Task: estimate the DFT (r2SCAN) result for Mn3Co3Pt2 (P4mm) (remark: not the ground state).
Answer: density of states N(E) averaged over approximately EF ± 0.4 eV 0.622 states/eV per atom, spin polarization near the Fermi level -48.50 % and maximum atom-resolved spin moment 3.881 μB

Task: estimate the EAM (force field) result for Co2AlFe (P4/mmm).
Answer: volume per atom 12.1 Å³/atom